Simulation summary

Q: What does HISS give for the (010) facet of zirconium tantalum molybdenum carbide (Zr<sub>2</sub>Ta<sub>2</sub>MoC<sub>5</sub>) [Imm2] (film thickness 6.8 Å)?
A: The E<sub>vac</sub> − E<sub>F</sub> is 3.40 eV.